DFT results

Task: estimate the r²SCAN+D3(BJ) result for BeZnBr4 (I222) (remark: doubtful).
Answer: harmonic mean of the directional hole effective masses 0.999 m_0

Q: What does PBEsol give for Mg3BeS3Se (No. 160)?
A: The harmonic mean of the directional hole effective masses is 0.594 m_0, the GH is 17.39 GPa, the Young's modulus E in the Hill approximation is 47.53 GPa, the elastic modulus C11 is 83.47 GPa and the elastic modulus C12 is 45.01 GPa.